1. Nb6Cr5Ni (Immm), on the lattice of Nb6Mo5Ni: HSE computed energy band gap 0.00 eV